Simulation summary

monoclinic Cd4ZnSe3S2 (space group No. 8) was studied in PBEsol, where its mean distance from S to its 4 nearest neighbours equals 2.489 Å and its mean distance from Se to its 4 nearest neighbours equals 2.588 Å.
monoclinic CdHg5Se5S (space group No. 6) was studied in PBE, where its mean distance from S to its 4 nearest neighbours equals 2.615 Å and its mean distance from Se to its 4 nearest neighbours equals 2.702 Å.
orthorhombic Pb2SO (space group No. 26) was studied in rVV10, where its mean distance from S to its 4 nearest neighbours equals 2.882 Å.
Within PBEsol, triclinic La8O4Se7S (space group No. 1) is found to have a mean distance from S to its 4 nearest neighbours of 2.945 Å.
Cd6Te2S3Se (space group Cm) was studied in PBEsol, where its mean distance from S to its 4 nearest neighbours equals 2.554 Å and its mean distance from Te to its 4 nearest neighbours equals 2.782 Å.
monoclinic Cd2SeSO8 (space group No. 6) was studied in PBE, where its mean distance from S to its 4 nearest neighbours equals 1.496 Å and its mean distance from Se to its 4 nearest neighbours equals 1.679 Å.
orthorhombic CdZn3SeS2Te (space group No. 25) was studied in PBE, where its mean distance from S to its 4 nearest neighbours equals 2.452 Å.
Within PBEsol, orthorhombic Hg4SeTeS2 (space group No. 25) is found to have a mean distance from S to its 4 nearest neighbours of 2.578 Å.
monoclinic Ta3SeS3 (space group No. 8) was studied in PBE, where its mean distance from S to its 4 nearest neighbours equals 2.514 Å and its mean distance from Se to its 4 nearest neighbours equals 2.690 Å.
Hg2Zn3TeS2Se2 (space group Pm) was studied in PBE, where its mean distance from S to its 4 nearest neighbours equals 2.484 Å and its mean distance from Te to its 4 nearest neighbours equals 2.718 Å.
Hg4Zn2S3Te3 (space group Pm) was studied in PBEsol, where its mean distance from S to its 4 nearest neighbours equals 2.517 Å.
Hg2SO4 (space group P2/c) was studied in r2SCAN+D3(BJ), where its mean distance from S to its 4 nearest neighbours equals 1.483 Å.
orthorhombic GeSc2Se2S2 (space group No. 44) was studied in PBE, where its mean distance from S to its 4 nearest neighbours equals 2.643 Å.
Within PBE, monoclinic lithium metathiogermanate (Li2GeS3) (space group No. 9) is found to have a mean distance from S to its 4 nearest neighbours of 2.396 Å.
Within PBE, monoclinic Ta3S4 (space group No. 12) is found to have a mean distance from S to its 4 nearest neighbours of 2.525 Å.
monoclinic Li2Ga2SeS3 (space group No. 8) was studied in PBEsol, where its mean distance from S to its 4 nearest neighbours equals 2.386 Å and its mean distance from Se to its 4 nearest neighbours equals 2.362 Å.
orthorhombic CdMg3SeTe2S (space group No. 25) was studied in PBEsol, where its mean distance from S to its 4 nearest neighbours equals 2.498 Å.
Within PBE, dolerophanite (Cu2SO5) is found to have a mean distance from S to its 4 nearest neighbours of 1.501 Å.
orthorhombic Hg4Cd4Se4Te3S (space group No. 44) was studied in PBE, where its mean distance from S to its 4 nearest neighbours equals 2.648 Å.
Within LDA, MgCd4ZnS6 (space group Pm) is found to have a mean distance from S to its 4 nearest neighbours of 2.455 Å.
Within PBEsol, monoclinic In2Al2Se3S3 (space group No. 5) is found to have a mean distance from S to its 4 nearest neighbours of 2.553 Å and a mean distance from Se to its 4 nearest neighbours of 2.633 Å.
NaH3SO5 (space group Cc) was studied in r2SCAN, where its mean distance from S to its 4 nearest neighbours equals 1.490 Å.
monoclinic Cd6TeSSe4 (space group No. 8) was studied in r2SCAN, where its mean distance from S to its 4 nearest neighbours equals 2.574 Å and its mean distance from Te to its 4 nearest neighbours equals 2.803 Å.
orthorhombic Cu3TaSe2S2 (space group No. 35) was studied in r2SCAN, where its mean distance from S to its 4 nearest neighbours equals 2.328 Å.